First-principles data

r2SCAN+rVV10 run on α-cristobalite SiO2(101) at a hydroxyl coverage of 4.9 nm⁻² (one OH per silanol Si), reaction O-InMe2* + H2O2 → O-InMe(OMe)* + H2O (oxidant's insertion; following O-H* + InMe3 → O-InMe2* + CH4; the grafted In is bonded to one O and one OH of the surface), periodic cell with a 1.63 nm² cross section (remark: not checked against measurements; a higher saddle may lie on the way; other bonds change too; the path ends above the lowest product, and the step's own rise may be far lower) finished: overall barrier for reaction and desorption, taken as the largest uphill energy difference from any earlier to any later state = 1.62 eV
r2SCAN run on O vacancy with added NH near the a-HfO2/a-SiO2 interface, depth in a-SiO2 = 5.5 Å, relative to interface 1 (remark: one site in one model; this method missed its lab check) finished: N-H bond length, charge state 0 = 1.011 angstrom, harmonic N-H bond-stretching frequency, q = 0 = 3486 cm^-1, anharmonic N-H stretch wavenumber, charge state 0 = 3306 cm^-1, harmonic N–D stretching frequency, charge state 0 = 2547 cm^-1, anharmonic N-D stretch wavenumber at charge state 0 = 2451 cm^-1
PBEsol ΔSCF on r2SCAN+rVV10 geometries run on Ru(0001), with a full layer of H in fcc hollows, C atom (in C16H40N4Ta, which has no bond to the surface; bonded to N and 3 C) of reacted Ta(NtBu)(NEt2)3 (turned into C16H40N4Ta (with H from the slab, with no bond to the surface)), coverage 0.63 per nm² (remark: not checked against measurements; other products may be lower; the hole is probably overscreened in this small cell; a charge-transfer final state, so the main line may lie higher) finished: core-level C 1s binding-energy shift (relative to C bonded to N and 3 C in gaseous Ta(NtBu)(NEt2)3, after adding the adsorbate-free surface's work function) = 1.63 eV
r2SCAN run on MoSi2 (I4/mmm), vacancy-mediated migration of yttrium, on the Mo sublattice, in a pair with one Mo vacancy (remark: not checked against measurements; an upper bound; activation energies built on it missed their lab check) finished: barrier to migration parallel to the (001) plane = 5.53 eV, upper limit on the migration energy for diffusion in all three dimensions = 8.54 eV, energy of the highest solute–vacancy exchange transition state above the lowest-energy solute–vacancy pair = 5.45 eV
HSE06 run on β-Ga2O3, defect pair of an iron-for-gallium substitution and a calcium-for-gallium substitution, charge -1, spin 5/2, on the Ga site with 6 O at a mean 2.00 Å and the Ga site with 6 O at a mean 2.00 Å, about C1 symmetry, nucleus: O with 2 Ga at 1.83 to 1.85 Å and 1 Fe at 1.99 Å, 1.99 Å from the atom with the most spin finished: ¹⁷O principal hyperfine coupling constant (smallest in magnitude) = -12.7 MHz, principal component of A(¹⁷O) with the second-largest magnitude = -14.7 MHz, principal component of A(¹⁷O) with the largest absolute value = -19.5 MHz, core contribution to the ¹⁷O Fermi contact term = 2.23 MHz
r2SCAN run on Ti substituting for Ni at the NiAl(110)/Si-terminated 3C-SiC(111) coincidence interface, solute on an Ni site 0.4 Å from the interface, one per 1.16 nm², 10:14 cell match, 10.9° rotation, SiC strain 1.4% and -0.6% (remark: not checked against measurements; an idealized interface, with no sites tried inside the SiC) finished: E_seg vs. substitutional solute in bulk NiAl (E_seg < 0: segregation favored) = -2.39 eV
PBEsol run on OH-terminated α-Al2O3(0001) with 15.3 bridging OH nm⁻², band of the bend of OH bonded to two Al (mixed with the rock of CH3 bonded to Al; the 2nd highest in wavenumber of 3 such; 2 modes per cell) at the reacting site after the step O-SiMe3* + Al2Me6 → O-Al2Me5* + SiMe4 (earlier: SiMe3(NMe2) binds at O-H and loses NMe2 as HNMe2), lateral cell size 1.4 nm² (remark: not checked against measurements; the product may have lower forms; less sure, as it couples to atoms that were held) finished: out-of-plane IR intensity per cell = 12 km/mol
r2SCAN molecular dynamics run on WS2, recoiling S atom, 2H polytype, bonded to 3 W, 168-atom cell at 0 K, at r2SCAN+rVV10's lattice, kicked about 3° off [11-20], 47° from pointing at a bonded neighbour, on a line that passes 0.2 Å from the S atom 3.2 Å ahead, one trajectory after a recoil of 24.8 eV finished: potential energy increase ΔU with respect to the ideal lattice after 39.26 fs = 13.81 eV, potential energy increase ΔU with respect to the ideal lattice after 58.48 fs = 18.83 eV, potential energy increase ΔU with respect to the ideal lattice after 89.48 fs = 20.08 eV, potential energy increase ΔU with respect to the ideal lattice after 131.27 fs = 17.47 eV, potential energy increase ΔU with respect to the ideal lattice after 198.7 fs = 16.08 eV, potential energy increase ΔU with respect to the ideal lattice after 294.83 fs = 15.45 eV
B3LYP-D4/C-PCM run on first intermediate in the aqueous cleavage of the Si-O bond of Si(OH)2-O in the ring Si(OH)2O(SiH2O)3 (a cluster model of SiO2) by H3PO4 with H3O⁺, 3 further explicit waters, etchant at 1 mol/L, its parts already together, associative path; at this point: adduct finished: interatomic distance r(Si-O) for the bond to the departing group = 1.638 angstrom
PBEsol ΔSCF on r2SCAN+rVV10 geometries run on bare Ta(110) surface, Cl atom (in Cl4W; bonded to W, and to 3 Ta of the surface; one of 4 alike) of the adsorbed product of the step WCl5 → WCl4* + Cl*, surface concentration Γ = 0.81 nm⁻² (remark: its lab check passed, but had no case like this; the product may have lower forms) finished: Cl 2p3/2 binding energy (referenced to the Fermi level, calibrated to one measured line) = 200.23 eV
HSE06 run on SiO2 on (1-100)-oriented SiC (4H polytype), C atom (bonded to 1 C at 1.51 Å and 3 Si at 1.94 to 1.98 Å; bonded to the added C; 1.1 Å into the 4H-SiC from the interface) at interstitial C (charge +1; spin moment 1 μB; 0.9 Å into the 4H-SiC from the interface) in a stack (remark: one small model of the interface; includes a wider rearrangement of the stack; atoms move off their sites) finished: ground-state IAO charge of C = -0.73 e
rev-vdW-DF2 run on atomic H adsorbed on Mo(110) precovered with 3.6 PF3 per nm², 1.12 nm² cell finished: net atoms-in-molecules (AIM) charge of the adsorbate = -0.43 e, ΔWF on adsorption = 0.09 eV, largest harmonic frequency of the adsorbed species = 1134 cm^-1
r2SCAN run on non-crystalline In–Ga–Zn oxide with [In]:[Ga]:[Zn] = 3:2:1, In atom (with a share of the trapped electrons; neighbours O at 2.12, 2.24, 2.25, 2.34 and 2.36 Å; nearest metal In at 2.87 Å; 3.97 Å from the defect) at interstitial H (charge -1; as a hydroxyl; nearest metals Ga at 2.3 Å, Zn at 2.6 Å, In at 2.7 Å, Ga at 2.7 Å and Ga at 3.0 Å) (remark: such values missed their lab check, which had only other elements; a learned potential made the glass; it may ionize in a larger cell; metals trap two of the electrons, and in HSE06 such forms are almost never as stable as charge +1) finished: ¹¹⁵In quadrupolar coupling constant C_Q = -264 MHz, asymmetry parameter of the nuclear quadrupole interaction = 0.51
RPBE//rev-vdW-DF2 run on AlH(CH3)(ads) → Al(CH3)(ads) + H(ads) on Al-terminated D023-ZrAl3(110) (remark: this method puts whole depositions too far uphill) finished: reaction energy for separately adsorbed reactants and products = 0.04 eV
harmonic transition-state theory on RPBE//rev-vdW-DF2 run on the reaction RhCl(PF3)2* + BH2* → Rh(PF3)2* + BH2Cl* on Rh(211) (remark: a bond is so stretched that an adsorbate may be little more than its pieces; the barrier may be far too high, as the path may not begin at the reactant's lowest pose; the path may not begin at the reactant's pose; no saddle, as the path falls straight to the products) finished: base-10 logarithm of the per-site forward rate constant in s⁻¹ at 200 °C and unit coverages = 2.9, base-10 logarithm of the per-site forward rate constant in s⁻¹ at 300 °C and unit coverages = 4.5, base-10 logarithm of the per-site forward rate constant in s⁻¹ at 400 °C and unit coverages = 5.6
r2SCAN run on rutile GeO2 (P42/mnm), vacancy of O next to interstitial H, charge +1 (remark: such values missed their lab check; the H fills the vacancy) finished: O 1s binding energy shift relative to defect-free bulk in the initial-state approximation (single atom 3.2 Å from the defect centre) = 0.24 eV, O 1s binding energy shift relative to defect-free bulk in the initial-state approximation (single atom 4.0 Å from the defect centre) = 0.64 eV
r2SCAN run on InGaZnO4 in the amorphous phase, Zn atom (bonded to 5 O; 3.48 Å from the defect) at an O vacancy holding one H (charge -1; as H on metal; the missing O was bonded to 1 In, 2 Ga and 1 Zn; nearest metals Zn at 1.9 Å, Ga at 1.9 Å, In at 2.5 Å, Ga at 2.9 Å and Ga at 3.1 Å) (remark: not checked against measurements; a learned potential made the glass; it may ionize in a larger cell; metals trap two of the electrons, and in HSE06 such forms are almost never as stable as charge +1; includes a lasting rearrangement of the glass; without the cell's charged background, about 0.2 eV higher per unit of positive charge; with the core hole its sign may differ) finished: initial-state ΔBE(Zn 1s) vs. the Zn mean in the defect-free film = 0.05 eV, initial-state Zn 1s core-level shift (CLS) from the same atom's binding energy in the pristine structure = 0.16 eV
HSE06 run on rutile SnO2 (P42/mnm), Ru on Sn's site, charge 0, spin 1, about D2h symmetry, nucleus: Sn with 6 O at 2.05 to 2.10 Å, 3.7 Å from the atom with the most spin, mean of 4 alike (remark: the isotropic part lacks core polarization) finished: isotropic component of the tin-119 hyperfine tensor = -21.5 MHz, axial component b of the tin-119 hyperfine tensor (A∥ = A_iso + 2b) = -2.16 MHz
PBEsol ΔSCF on r2SCAN geometries run on W(110)/a-SiO2/W(110) (+1.8 O/nm²), O atom (bonded to 1 Si at 1.66 Å and 3 W at 2.12 to 2.34 Å; 2.8 Å from the defect's centre; 1.5 Å outside the electrode's outer plane) at interstitial O (1.2 Å outside the electrode's outer plane) in a stack (remark: atoms' shifts narrowly missed their lab check; one small model of the interface; the stack has a lower, rebuilt form) finished: O 1s chemical shift relative to the same atom in the absence of the defect = -0.12 eV, initial-state part of the defect-induced O 1s BE shift (same atom, with vs. without the defect) = -0.14 eV, contribution of final-state screening to the oxygen 1s XPS shift compared with the same atom without the defect = 0.02 eV
HSE06 run on V_N–H complex near the Al2O3/GaN(0001) interface, at a depth of 4.1 Å in GaN, measured from interface 1 between its Ga face (0001) and Al2O3 (remark: one site in one model; the passivant doesn't stay bonded at the defect; not checked against measurements) finished: ΔE(passivation) with H2 molecules as the source or sink of atoms, for εF at midgap in GaN (negative values exothermic) = 0.11 eV
PBEsol ΔSCF on r2SCAN+rVV10 geometries run on bare W(110), surface W atom (bonded to 10 W, and to S of the adsorbate; 0.1 Å above the adsorbate-free surface's top heavy atom; one of 2 alike) beside intact adsorbed H2S, coverage 0.88 per nm² (remark: its lab check passed, but had no case like this; at best metastable, as a reacted form is lower) finished: W 4f7/2 binding energy (referenced to the Fermi level, calibrated to one measured line) = 31.21 eV, W 4f7/2 relative binding energy (substrate line set to zero) = -0.18 eV
LAK on r2SCAN geometries run on a-InGaO (In:Ga = 1:2), Ga atom (neighbours O at 1.83, 1.83 and 1.84 Å; H at 1.60 Å; nearest metal Ga at 3.10 Å; 1.6 Å from the defect) at an O vacancy holding one H (charge +1; as H on metal; the missing O was bonded to 1 In and 2 Ga; nearest metals Ga at 1.7 Å, In at 2.0 Å, Ga at 2.6 Å, Ga at 3.3 Å and In at 3.4 Å) (remark: such values missed their lab check; a learned potential made the glass) finished: ⁷¹Ga C_Q = -9.7 MHz, asymmetry parameter of the nuclear quadrupole interaction = 0.47
ωB97X-D3(BJ) run on the reactant complex of the gas-phase protolysis Al(NH2)Cl2 + NH3 → Al(NH2)2Cl + HCl, singlet finished: interatomic distance R(Al-Cl) for the bond cleaved during the reaction = 2.13 angstrom, aluminum-chlorine bond order from Mayer analysis for the bond that the reaction breaks = 1.11, interatomic distance R(H-N) for the bond cleaved during the reaction = 1.02 angstrom, hydrogen-nitrogen bond order from Mayer analysis for the bond that the reaction breaks = 0.96, Al–N distance (bond formed in the reaction) = 2.01 angstrom, Mayer bond order of the Al–N bond formed in the reaction = 0.58
r2SCAN+rVV10 run on α-AlF3(11-20), reaction Al* + 3 F* + 2 HI(g) → Al vacancy + AlFI2(g) + 2 HF(g) at a top Al atom (originally bonded to 5 F), 1.39 nm² cell (remark: this method missed its lab check on which materials etch) finished: overall ΔE per removed atom = 4.92 eV
HSE06 run on monoclinic ZrO2, defect pair of a scandium-for-zirconium substitution and a niobium-for-zirconium substitution, charge -1, spin 1/2, about C1 symmetry, nucleus: Nb with 7 O at 1.96 to 2.31 Å, part of the defect and with the most spin (remark: transition-metal guests' couplings missed their lab check; much of the isotropic part may be the PAW potential's error; the PAW potential put a test molecule's isotropic part far off; the orbital term is left out, and may be large) finished: principal component of A(⁹³Nb) with the smallest absolute value = -26.0 MHz, principal component of A(⁹³Nb) with the second-largest absolute value = -331 MHz, largest-magnitude principal value of the ⁹³Nb hyperfine tensor = -381 MHz, core-polarization contribution to the ⁹³Nb isotropic hyperfine coupling constant = -49.0 MHz
r2SCAN+rVV10//rev-vdW-DF2 run on dissociation of adsorbed SiIN(CH3)2 to adsorbed N(CH3)2 and SiI on Si-terminated HfSi(210) (lattice constants b < c < a) (remark: not checked against measurements) finished: reaction energy for separately adsorbed reactants and products = 0.59 eV
DD-PBE0 on HSE06 geometries run on h-BN (P6_3/mmc), defect pair of a missing boron atom and a carbon-for-boron substitution, at the measured lattice, charge 0, spin 1, about Cs symmetry, nucleus: B with 3 N at 1.40 to 1.45 Å, 1.4 Å from the atom with the most spin (remark: not fully relaxed) finished: a_iso(¹¹B) = -4.41 MHz, dipolar hyperfine coupling T of ¹¹B (A∥ = a_iso + 2T) = 3.52 MHz, ¹¹B quadrupolar coupling constant CQ = 3.52 MHz, ∫(ρ↑ − ρ↓) dV over the atom's Voronoi cell = 0.006 electrons
HSE06 on r2SCAN geometries run on non-crystalline In–Ga–Zn oxide with [In]:[Ga]:[Zn] = 1:1:2, Zn atom (bonded to 4 O; 2.81 Å from the defect) at interstitial H (charge -1; as a hydroxyl; nearest metals Zn at 2.4 Å, Zn at 2.4 Å, Zn at 2.5 Å, Zn at 2.8 Å and In at 2.9 Å) (remark: such values missed their lab check; a learned potential made the glass; it may ionize in a larger cell; metals trap two of the electrons, and in HSE06 such forms are almost never as stable as charge +1; includes a lasting rearrangement of the glass; the sign means little, as η is near 1) finished: ⁶⁷Zn quadrupolar coupling constant C_Q = -11.9 MHz
rev-vdW-DF2 run on adlayer of dmbd on Al/Ru-terminated RuAl(110), 1.01 nm² cell, dmbd: 2,3-dimethylbutadiene (remark: at best metastable in rev-vdW-DF2; a forced packing, past saturation) finished: work function Φ at 4.9 nm⁻² = 3.55 eV, mean Bader partial charge summed over each adsorbate, at 4.9 adsorbates per square nanometer = -0.67 e
HISS run on interstitial H near the interface of GeO2 on Ge(110), 0.9 Å into the amorphous GeO2 from interface 2, bonded to 1 O at charge +1, bonded to 1 O at charge -1, Fermi level at the VBM of Ge, against H2 molecules (remark: one site in one model; not checked against measurements) finished: defect formation energy in charge state +1 = -0.30 eV
rev-vdW-DF2 with HSE06 band edges run on zinc-blende ZnSe (F-43m), I on Se's site, with the pure elements as reservoirs (remark: not checked against measurements) finished: E_form (EF at midgap) = 0.82 eV, most stable charge state with the Fermi level at midgap = 1 e
r2SCAN+rVV10 run on isolated Ir adatom at the A step of stepped Ag(111) (square microfacet) (remark: the adatom is metastable, as it's lower once it enters or rearranges the surface) finished: adatom energy at the step bottom relative to the terrace = -1.151 eV